Compound; Case; Method; Remark; ¹⁷O NMR quadrupolar coupling parameter C_Q [MHz]
a-InGaZnO4 cooled at a rate of 270 × 10¹² K/s; "O atom (bonded to 2 In and 2 Zn; 3.20 Å from the defect) at interstitial H (charge +1; as a hydroxyl; nearest metals Ga at 2.4 Å, In at 2.6 Å, In at 2.8 Å, Zn at 2.9 Å and Ga at 3.1 Å)"; LAK on r2SCAN geometries; "such values missed their lab check; a learned potential made the glass"; -2.20